GGA-PBEsol run on VMo4GeSi2 in I4/mcm, (101) surface, 8.6 Å film finished: surface energy = 2.38 J/m^2
DFT-LDA run on lead sulphite in P2_1/m, (010) slab, 10.6 Å thick film (remark: doubtful: it includes the strain energy of another functional's geometry) finished: surface energy = 0.46 J/m^2
r²SCAN run on lead tetroxide in Pbam, (100) slab, 13.6 Å thick film finished: surface energy = 0.32 J/m^2
GGA-PBEsol run on SrNiGe3 in I4mm, (100) slab, 8.7 Å thick film finished: surface energy = 0.91 J/m^2